At the WC level, BeTe (F-43m) (+1.5% uniaxial strain along [001]) shows a computed bandgap of 1.85 eV. Measurements on unstrained BeTe (F-43m) find a band gap of 2.8 eV (indirect).
At the GGA-PBEsol level, Al2CaSb2 (R-3m) (constrained to the CaAl2As2 lattice) shows a density of electronic states g(E) within roughly 0.2 eV on either side of the Fermi level of 0.069 states/eV per atom.